Simulation summary

- gas-phase dissociative ionization e⁻ + SbHMe2 → SbHMe⁺ + CH3 + 2 e⁻: ωB97M-V//ωB97X-D3(BJ) (remark: not checked against measurements) thermodynamic threshold energy at 0 K 10.45 eV
- electron-attachment-induced fragmentation of vapor-phase VS2 into VS⁻ and neutral S: CCSD(T)//ωB97X-D3(BJ) (remark: not checked against measurements; some of this molecule's thresholds have a large triples correction; spin-contaminated; a ground state's spin is unsure) thermodynamic threshold energy at 0 K 3.06 eV